Calculated properties

| formula | symmetry | system | functional | remark | result |
|---|---|---|---|---|---|
| vanadium(IV) selenide | No. 160 | same cell size and shape as TaSe2 | r2SCAN+D3(BJ) | - | electronic density of states near the Fermi level (within about 0.2 eV) 0.348 states/eV per atom; DOS spin polarization near EF 85.57 %; maximum spin magnetic moment on a single atom 1.343 Bohr magnetons |
| C10H8N2 | P21/c | at 3 GPa | rVV10 | - | effective mass of electrons 3.51 mₑ |
| Ca2Ta2O7 | C2/m | - | MACE-MPA-0 (machine-learned potential) | - | E_f -3.2 eV per atom |
| Hf2VS2Se4 | No. 164 | under uniaxial strain of -0.8% in the [0001] direction | PBEsol | - | magnetic moment per atom 0.1 μB per atom |
| Cd2Be3O5 | No. 119 | - | PBEsol | - | mean atomic volume 10 Å³ per atom |
| W3ZrS6Te2 | Imm2 | +2% uniaxial strain along [001] | r2SCAN+rVV10 | - | theoretical electronic band gap 0.0 eV |
| dolomite-type MgCdC2O6 | No. 148 | under uniaxial strain of -3% in the [11-20] direction | HSE06 | doubtful | harmonic mean of the directional hole effective masses 2.546 mₑ |
| RbH2I | No. 59 | - | r2SCAN+D3(BJ) | doubtful: it relaxed to a cell whose proportions differ from the given one's by over 8% | theoretical electronic band gap 5.0 eV |
| CsMg3ZnPAs2 | No. 25 | ε_biax = -1% in the (010) plane | PBEsol | - | harmonic mean of the directional hole effective masses 0.375 mₑ; median photon energy of the optical transitions 3.817 eV; strain energy per atom 1.275 meV atom⁻¹; average in-plane stress (tensile positive) -0.794 GPa |
| Pb7S5Se2 | C2/m | -1.5% biaxial strain in the (001) plane | r2SCAN | - | mean atomic volume 27 Å³ per atom |
| Mn2Al2Si | No. 164 | - | r2SCAN+SOC | - | electronic density of states near the Fermi level (within about 0.2 eV) 0.540 states/eV per atom; maximum spin magnetic moment on a single atom 2.551 Bohr magnetons; highest atom-resolved orbital moment mL in absolute value 0.022 Bohr magnetons |
| Cu2NiSn | No. 160 | at 5 GPa | PBEsol | - | theoretical electronic band gap 0.0 eV |